DFT results

Compound  Space group  System  Method  Remark  Isotropic hf interaction constant a of ⁶⁹Ga [MHz]  Ga-69 dipolar hyperfine constant A_dip (A∥ = A_iso + 2A_dip) [MHz]
wurtzite GaN  P6_3mc  gallium–nitrogen divacancy, charge +1, spin 1/2, about C1 symmetry, nucleus: Ga with 4 N at 1.93 to 1.95 Å, 1.93 Å from the atom with the most spin  r2SCAN on HSE06 geometries  the isotropic part lacks core polarization; in a test radical the isotropic part was over 25% off the all-electron value  -101  3.66
beta-Ga2O3  C2/m  N on O's site next to N on O's site, charge -1, spin 1/2, on the O site with 3 Ga at a mean 1.87 Å and the O site with 3 Ga at a mean 1.87 Å, about C2h symmetry, nucleus: Ga with 1 N at 1.85 Å and 3 O at 1.85 to 1.88 Å, 1.85 Å from the atom with the most spin, mean of 4 alike  r2SCAN on HSE06 geometries  this charge is never the stable one; the isotropic part lacks core polarization; in a test radical the isotropic part was over 25% off the all-electron value  -90.0  2.60
indium gallium zinc oxide InGaZnO4  P2/m  nitrogen in an interstitial position, Ga and Zn ordered in rows, charge +2, spin 1/2, about Cs symmetry, nucleus: Ga with 5 O at 1.83 to 2.09 Å, 2.47 Å from the atom with the most spin  r2SCAN on HSE06 geometries  the isotropic part lacks core polarization; in a test radical the isotropic part was over 25% off the all-electron value  -24.3  -0.62
zinc-blende GaAs  F-43m  vacancy of Ga, charge -1, spin 1, about C3v symmetry, nucleus: Ga with 4 As at 2.43 to 2.48 Å, 4.58 Å from the atom with the most spin, mean of 3 alike  DD-PBE0 on HSE06 geometries  probably depends on the cell's size; the isotropic part lacks core polarization  4.24  1.36
cubic GaP  -  native gallium interstitial, charge +2, spin 1/2, about Td symmetry, nucleus: Ga with 4 P at 2.41 Å and 6 Ga at 2.87 Å, part of the defect and with the most spin  hybrid DFT (HSE06)  the isotropic part lacks core polarization  4460  0.00